Calculated properties

rhombohedral MnLi₂Br₆ [No. 148] by r2SCAN+U+rVV10 -> formation energy -1.13 eV per atom
orthorhombic In₄RuCa [No. 63], 99Ru Mössbauer spectroscopy by r²SCAN -> isomer shift against Ru metal (Ru) -0.49 mm/s, quadrupole coupling (Ru) -0.31 mm/s, field gradient Vzz (Ru) -4.05 ×10²¹ V/m², field gradient's asymmetry (Ru) 0.34